First-principles data

crystal  system  theory  remark  result
interstitial hydrogen near the HfO2/Ge(001) heterointerface  0.5 Å into the Ge from interface 2, the lower (001) face of Ge against HfO2, bonded to 1 O at charge +1, bonded to 1 O at charge -1  r²SCAN  one site in one model; one charge is only metastable; the H stays a proton, with its electrons on the stack's own atoms; its depth differs with its charge; the same calculation in HSE06 missed its lab check  energy of the +1/-1 charge transition level above the valence-band maximum of germanium 0.56 eV; energy of the 0/-1 charge transition level above the valence-band maximum of germanium -1.69 eV
Ge dangling bond (backed by two Ge and one O) with added O near the interface of GeO2 on Ge(001)  0.8 angstroms inside the germanium from interface 1  r²SCAN  one site in one model; a metastable level in HSE06; a lower structure may be missing; the passivant also bonds to other atoms; includes a wider rearrangement of the stack; the same calculation in HSE06 missed its lab check  energy of the +1/0 charge transition level above the valence-band maximum of germanium 0.10 eV
a Ge vacancy near the interface of pseudomorphic Ge on Si(001)  5.1 Å into the Ge from interface 1, at a site bonded to 4 Ge  r²SCAN  one site in one model; the same calculation in HSE06 missed its lab check  energy of the -1/-2 charge transition level above the valence-band maximum of germanium 0.08 eV